Simulation summary

r2SCAN+rVV10 run on clean InP (110) facet, neutral S atom on P's site, cell cross-section 1.47 nm² parallel to the surface finished: S Bader charge, top atomic layer = -0.95 e, QTAIM charge of the S atom in the second atomic layer = -1.00 e, Bader atomic charge of S in layer 3 = -1.00 e, Bader atomic charge of S in the fourth atomic layer from the surface = -1.00 e, sixth-layer S Bader charge = -0.99 e